First-principles data

| Compound | Symmetry | Functional | Remark | ΔH$_{mix}$ relative to Ba$_2$ScNbO$_6$ (Fm$\bar{3}$m) and Ca$_2$ScNbO$_6$ (Fm$\bar{3}$m) [meV per atom] |
|---|---|---|---|---|
| BaCaScNbO6 | F-43m | MACE-MPA-0 (machine-learned potential) | doubtful: the cell and its end members may not have kept one structure | 9.948 |